Computed values

Zn on Nb's site in amorphous Ni60Nb40, mean over sites by r2SCAN (remark: this method missed its lab check; a learned potential made the glass; only 2 sites gave a value; sites were chosen for an easy hop of the host's atom) -> ΔE<sub>a</sub> vs Nb self-diffusion, vacancy hop (barrier difference − binding) -0.27 eV